DFT results

With r²SCAN, we obtain for MnFe$_3$Al$_4$ intermetallic (P4/mmm) a formation energy from the elements of -0.26 eV/atom. Calculations on gallium chromium oxide (GaCrO$_3$) (R$\bar{3}$) with r2SCAN+U yield a maximum local magnetic moment of 2.43 μB, a saturation magnetic polarisation J$_s$ of 0.00 T and an energy of the lowest non-ferromagnetic order relative to the ferromagnetic state of -37 meV per magnetic atom. With r2SCAN+rVV10, we obtain for europium zinc antimonide (Eu$_{11}$Zn$_6$Sb$_{12}$) (C2/m) an atomic volume of 28.5 A^3/atom. Calculations on HfCu$_2$ intermetallic (P6/mmm) with r²SCAN yield an elastic shear modulus of 55 GPa and a Young's modulus of 146 GPa. With r²SCAN, we obtain for a (40$\bar{1}$)-oriented surface of Cu$_3$Sn$_4$ intermetallic (C2/m) a workfunction of 4.29 eV. With r2SCAN+rVV10, we obtain for tantalum molybdenum rhenium sulfide (TaMoReS$_6$) (P1) an atomic volume of 18.3 A^3/atom. With r2SCAN+rVV10, we obtain for Nb2C (P-3m1) a particle elongation (Gibbs–Wulff construction) of 1, a flatness of the minimum-surface-energy crystal shape of 1.08, a fraction of the Wulff shape covered by the predominant {hkl} family of 53 %, a mean surface energy of the equilibrium morphology of 2.96 J m-2, an E$_{form}$ (5 nm NP) of -0.257 eV/atom and a sphericity (Wulff construction) of 0.92. With HSE06+D3, we obtain for silver zinc gallium sulfide (AgZn$_2$GaS$_4$) (I$\bar{4}$2m) a calculated band gap E$_g$ of 2.82 eV. With derived from HSE06, and from the study of self-trapping (r2SCAN, with the carrier's self-interaction removed), with any spin-orbit correction, we obtain for scandium molybdenum oxide (Sc$_2$MoO$_6$) (P4$_2$/mnm) a calculated band gap (including any spin-orbit correction) minus the self-trapped electron level depth of 1.86 eV. With r2SCAN+D4, we obtain for Bi$_2$SbSe$_3$ (P$\bar{3}$m1) an elastic shear modulus of 19 GPa and a Young's modulus of 47 GPa. Calculations on Mg2CdTeO6 (R3) with HSE yield a formation energy from the elements of -1.81 eV/atom. Calculations on a (01$\bar{1}$2)-oriented surface of La$_2$MgNi$_9$ intermetallic (R3m) with r²SCAN yield an E$_{surf}$ of 1.63 J m-2. Calculations on niobium vanadium molybdenum boride (NbVMo$_2$B$_4$) (Amm2) with r²SCAN yield an elastic shear modulus of 211 GPa and a Young's modulus of 513 GPa. Calculations on NbCd$_8$Zn$_7$Si$_{16}$P$_{32}$ (I$\bar{4}$) with HSE yield a calculated band gap E$_g$ of 0.77 eV. Calculations on scandium iridium carbide (Sc$_{16}$IrC$_8$) (P$\bar{3}$m1) with r²SCAN yield an atomic volume of 18.0 A^3/atom. With r2SCAN+U, we obtain for lutetium copper molybdenum oxide (Lu$_{16}$Cu$_{15}$MoO$_{48}$) (P$\bar{1}$) a bulk elastic modulus of 153 GPa.